DFT results

r2SCAN+rVV10 gives the plutonium disulfide (0001) surface [P-3m1, no. 164] a surface formation energy of 0.13 J m-2.
r2SCAN meta-GGA predicts that BaZn3Al2 [Cmcm] has a bulk modulus B0 of 57 GPa.
HSE06 hybrid DFT gives Na2Ca3(O2)4 [C2/c, no. 15] a calculated VBM–CBM gap of 4.60 eV.
DFT (PBEsol) gives Ru4AlSi3 [Im-3m] a calculated VBM–CBM gap of 0.00 eV.
r2SCAN+rVV10 predicts that PdTe4 [Pmna, no. 53] has an E_exfol of 28.0 meV/Å² and a non-dispersion part of the exfoliation energy of 10.0 meV/Å².
r2SCAN+rVV10, against HSE06's band edges gives an interstitial H atom (H_i) in CuZnAlTe3 [Cm, no. 8] an EC − ED of 1.42 eV, an acceptor CTL w.r.t. VBM of 0.37 eV, a deepest defect level measured from the nearest band edge of 0.37 eV and a defect formation energy of interstitial hydrogen in the +1 charge state for EF at the top of the valence band of 1.29 eV.
r2SCAN+D4 gives the (111) surface of LaBiSe4 [P4/nmm] a surface formation energy of 0.41 J m-2.
r2SCAN meta-GGA predicts that the RbTaTeO6 (011) surface [Imma, no. 74] has a surface formation energy of 0.91 J m-2.
r2SCAN meta-GGA predicts that the LuTa5C6 (131) surface [C2/m, no. 12] has a surface formation energy of 1.64 J m-2.
r2SCAN+D4 predicts that MoBTe3 [P-3m1, no. 164] has a bulk modulus B0 of 37 GPa.
r2SCAN+rVV10 predicts that CdZnBe3S5 [P1, no. 1] has a total magnetic moment per atom of 0.00 μ_B/atom.
r2SCAN meta-GGA gives NaCaSnSbO6 [R-3, no. 148] an atomic volume of 13.1 Å^3/atom.
r2SCAN meta-GGA gives Ba2Sc8In2Ga2O3 [I4/mmm] a total magnetic moment per atom of 0.00 μ_B/atom.
HSE06 hybrid DFT gives Na4Li5Mg6GaSb8O32 [I-4] a calculated VBM–CBM gap of 4.19 eV.
r2SCAN+rVV10 predicts that KLi2AgP2O7 [C222_1, no. 20] has a theoretical density of 3.43 g/cm^3, a formation energy ΔEcp relative to the most competing phases of 23 meV per atom and an E_coh per atom of 4.90 eV atom⁻¹.
r2SCAN meta-GGA gives KBaScWO6 [F-43m, no. 216] a total magnetic moment per atom of 0.00 μ_B/atom.
r2SCAN+D4 predicts that molybdenum monosulfide [P6_3/m, no. 176] has a formation energy ΔEcp relative to the most competing phases of 148 meV per atom and a DOS at the Fermi level of 0.45 per eV per atom.
Measurements on MgO (Fm-3m) find a surface energy of 1.2 J/m² (single crystal, solid-vapour). r2SCAN meta-GGA gives the (10-13) surface of MgO [P63/mmc] a surface formation energy of 1.87 J m-2.
r2SCAN meta-GGA predicts that NaTl2Ba(BO3)3 [R3, no. 146] has a bulk modulus B0 of 85 GPa.
r2SCAN meta-GGA gives SrY3Si4 [P2_1/m, no. 11] a mean energy for a set of vacant lattice sites of 1.70 eV.
r2SCAN meta-GGA predicts that Ni5Be4Zn [R-3m] (remark: the magnetic order is undecided) has a largest site-resolved magnetic moment of 0.13 Bohr magnetons, a net magnetization of 0.06 T, an absolute spin polarisation at the Fermi level of 16 % and an energy advantage of parallel spin alignment over the best alternative arrangement of 1 meV per magnetic atom.
r2SCAN+rVV10 predicts that Na2Sr7O8 [R-3m, no. 166] has a total magnetic moment per atom of 0.00 μ_B/atom.
r2SCAN meta-GGA predicts that the (110) surface of Al2Si2O7 [Pnma] has a surface formation energy of 1.09 J m-2.
r2SCAN meta-GGA gives the neutral N vacancy (VN) in dicobalt nitride [Pnnm, no. 58] (N-rich regime) a formation enthalpy of 0.37 eV.